Computed values

Formula; Symmetry; System; Functional; Remark; Result
H loss from cyclo[C(CH2)CCCCHCH]* to the surface, giving cyclo[C(CH)CCCCHCH]* + H*, on Ru(10-15); -; -; harmonic transition-state theory on RPBE//rev-vdW-DF2; -; "log10 of the forward rate coefficient in s⁻¹ at 200 °C 5.7; log10 of the forward rate coefficient in s⁻¹ at 300 °C 7.0; log10 of the forward rate coefficient in s⁻¹ at 400 °C 7.9; log₁₀(k_−1/s⁻¹), reverse step, per site with θ = 1 for each reacting adsorbate, T = 300 °C 7.6"
gaseous ReOF5; -; name: pentafluorooxorhenium; PBE0-D3(BJ)//ωB97X-D3(BJ); not checked against measurements; "ionisation energy (vertical) 14.30 eV; adiabatic IP 12.84 eV; vertical first electron affinity 4.06 eV; EA_adiab 4.41 eV; negative-ion vertical detachment energy 4.88 eV"
clean AlAs(110); -; reaction Sb (adatom) + As (top layer) → Sb (top layer) + As (adatom) (an adatom's exchange into the top layer), 1.36 nm² cell; transition-state theory on RPBE//r²SCAN+rVV10; "not checked against measurements; a lower path may exist"; "base-10 logarithm of the barrier-crossing rate constant in s⁻¹ at 400 °C 2.4; base-10 logarithm of the barrier-crossing rate constant in s⁻¹ at 550 °C 4.2; base-10 logarithm of the barrier-crossing rate constant in s⁻¹ at 700 °C 5.5"
a free-standing (110) film of 8 cation layers cut from polar orthorhombic (Pca21) HfO2; -; polar axis c, with 1 HF taken up on each face per 36 Å² cell; PBEsol on r²SCAN+rVV10 geometries; "not checked against measurements; sensitive to the arrangement of H"; abs(E_vac(top face) − E_vac(bottom face)) 0.01 eV
atomic H adsorbed on Si(111), with one Cl on each top Si atom; -; coverage 0.87 per nm²; RPBE-D3//r²SCAN+rVV10; "not checked against measurements; at best metastable, as a reacted form is lower in r2SCAN+rVV10; a bond of the surface opens"; "binding energy to the surface (negative if bound) -0.51 eV; adsorption energy E_ads, with ½ E(H2) as the adsorbate reference 1.78 eV"
aqueous [Sb(SO4)(OH)(H2O)2] complex; -; "seesaw, singlet, ligand bound by 1 sulfuryl O; ligand, in any protonation state: sulfate"; B3LYP-D4/C-PCM with no outer waters; -; "bond length from Sb to the ligand's sulfuryl O 2.142 Å; Sb–OH bond length 1.976 angstrom; minimum Sb–O(H2O) bond distance 2.201 angstrom; max. antimony–water bond length r(Sb–O_w) 2.404 angstrom"
amorphous SiO2 with 4.1 OH per nm²; -; band of the symmetric C-H stretch of CH3 bonded to Si (2 modes per cell) at the reacting site after the step O-H* + O-SiMe2(NMe2)* → (O)2SiMe2* + HNMe2 (earlier: SiMe2(NMe2)2 binds at O-H and loses NMe2 as HNMe2), 1.5 nm² cell; PBEsol; "not checked against measurements; one small patch, and a learned potential made the glass; the product may have lower forms"; integrated IR absorption intensity per cell, polarised along the surface normal 0.0 km/mol
free pair of neutral phosphorus and palladium atoms; -; lowest electronic state found, classical scattering by the repulsive part of the potential, by centre-of-mass energy; scalar-relativistic PBE0; not checked against measurements; "σ_MT(E = 100 eV) 3.61 Å²; σ_MT(E = 300 eV) 2.30 Å²; σ_MT(E = 1000 eV) 1.19 Å²; σ_MT(E = 3000 eV) 0.575 Å²"
Si0.5Ge0.5(100)-(2×1), with one H on each dimer atom; -; Si2H6 adsorbed, 1.22 nm² cell, gas at 10 Pa; transition-state theory on HSE06-D3(BJ)//r²SCAN+rVV10; "not checked against measurements; one random arrangement of the alloy"; common logarithm of the fraction of sites occupied by the intact molecule at equilibrium at 250 °C, disregarding reactions -6.8
A-lanthanum oxide; -; H at an interstitial site (H_i), charge -1; r²SCAN; such values missed their lab check, which had only other elements; "initial-state La 3d core-level binding-energy shift relative to the perfect crystal, averaged over 6 atoms 2.7 Å from the defect center 0.00 eV; initial-state La 3d core-level binding-energy shift relative to the perfect crystal, averaged over 6 atoms 4.9 Å from the defect center -0.22 eV"
Ta substituting for Ga at the 180° domain wall on (10-10) in wurtzite GaN; -; the zigzag inversion boundary IDB*, charge +2, one defect per 99 Å² of wall, wall moving held flat; LDA on r²SCAN+rVV10 geometries; not checked against measurements; intrinsic domain-wall motion barrier (no defect) for the same wall area 3.459 eV
free pair of neutral lithium and manganese atoms; -; lowest electronic state found; scalar-relativistic r²SCAN; -; "E_HOMO at R = 2.2 Å -2.52 eV; E_HOMO at R = 2.4 Å -2.34 eV"
a-Al2O3 functionalized with OH at 7.2 groups/nm²; -; C atom (bonded to 3 H and C) of intact adsorbed BuNH2, coverage 0.90 per nm²; r²SCAN ΔSCF on r²SCAN+rVV10 geometries; "one small patch, and a learned potential made the glass; the surface is metastable, as it has a lower form"; C 1s binding energy (referenced to the vacuum level of the adsorbate-free surface, calibrated to one measured line) 290.16 eV
gaseous AlMe2Cl; -; name: chlorodimethylaluminium (DMAC); ωB97X-D3(BJ); -; "aluminum–carbon distance (centre to ligand) 1.941 angstrom; internuclear separation R(Al–Cl) 2.112 angstrom; carbon–aluminum–carbon angle 127 degrees; C-Al-Cl bond angle 116 degrees"
reaction BeBr2(g) + e⁻ → BeBr⁺(g) + Br⁻(g) + e⁻; -; -; CCSD(T)//ωB97X-D3(BJ); not checked against measurements; thermochemical reaction threshold ΔE(0 K) 10.09 eV
SiMe3(NMe2) adsorbed on hydroxylated wurtzite ZnO(10-10), with 3.0 terminal OH, 3.0 bridging OH and 3.0 H2O per nm²; -; coverage 0.75 per nm², intact; rev-vdW-DF2//r²SCAN+rVV10; not checked against measurements; binding energy to the surface (negative if bound) -0.67 eV
YAG (Y3Al5O12); Ia-3d; Mg on Al's site, on the 16a site with 6 O neighbours at a mean 1.92 Å, with the pure elements as reservoirs; HSE06; not checked against measurements; "ΔH_f (E_F = E_VBM + E_g/2) 1.94 eV; equilibrium charge state for a mid-gap Fermi level -1 e; defect formation energy at the valence band maximum (q = +1) 3.52 eV; defect formation energy at the valence band maximum (q = -1) 5.08 eV"
one Fe atom on defect-free freestanding single-layer 1T-PtS2; -; -; RPBE on r²SCAN+rVV10 geometries; "not checked against measurements; a trap on the path costs more to leave; assumes that the spin changes freely"; penetration barrier through the sheet from the landing site 0.93 eV
a-SiCN:H with 39 at.% H (modeled as Si36N22C28H54); -; one CO2 molecule, at one cell's lowest site, centred 1.87 Å from the nearest atom of the undisturbed glass, closest contact O to H 2.57 Å, at rest; r²SCAN+rVV10; "the glass is a bond-switching model; for the intact gas, which may also react with the glass"; "harmonic vibrational frequency of the guest's highest mode with the glass atoms frozen 2400 cm⁻¹; 2nd highest harmonic normal-mode frequency of the gas species with the glass network fixed 1350 cm⁻¹; rigid-host harmonic frequency ω of guest mode 3 (in descending order of frequency) 630 cm⁻¹; 4th highest harmonic frequency of the guest (host atoms fixed) 630 cm⁻¹; 5th highest harmonic frequency of the guest (host atoms fixed) 140 cm⁻¹; 6th highest harmonic frequency of the guest (host atoms fixed) 100 cm⁻¹"
gas-phase reaction SbH2(OiPr) → SbH2(OH) + propene; -; -; ωB97M-V//PBE0-D3(BJ); not checked against measurements; "ΔH_rxn at 298 K 64.4 kJ/mol; ΔG_r at 298 K and 1 bar 14 kJ/mol; ΔG_r at 500 K and 1 bar -21 kJ/mol; ΔG_r at 700 K and 1 bar -56 kJ/mol"
rock salt-type AlN:Sc (41.7% of cations); -; stress-free, one quasi-random Al28Sc20N48 cell; r²SCAN+rVV10; -; "average Bader charge per Al atom 2.52 e; average Bader charge per Sc atom 1.89 e; average Bader charge per N atom -2.26 e"
iPr-dad adsorbed on Si-terminated CoSi2(111); -; iPr-dad: 1,4-diisopropyl-1,4-diazabutadiene; r²SCAN+rVV10//rev-vdW-DF2; the same calculation in rev-vdW-DF2 missed its lab check on binding energies; "free energy of adsorption with harmonic vibrational contributions at 200 °C and 10 Pa -1.40 eV; free energy of adsorption with harmonic vibrational contributions at 300 °C and 10 Pa -1.07 eV; free energy of adsorption with harmonic vibrational contributions at 400 °C and 10 Pa -0.74 eV"
cubic boron nitride; -; P atom occupying a B lattice site (P_B), neutral, 1e20 defects/cm³; r²SCAN + T-matrix and Boltzmann transport; this method missed its lab check; "lattice thermal conductivity κ_L at 300 K in the mass-only approximation for defect scattering 488 W m⁻¹ K⁻¹; lattice thermal conductivity at 300 K with defect scattering from force-constant changes only 435 W m⁻¹ K⁻¹"
magnesium oxide; Fm-3m; in tension along [110], other stresses relaxed; r²SCAN; past the first instability in r2SCAN; "d_min(Mg–O) at peak stress (neighbor pairs of the unstrained lattice) 1.95 angstrom; maximum Mg–O bond length at peak stress (bonds as defined in the unstrained crystal) 2.43 angstrom"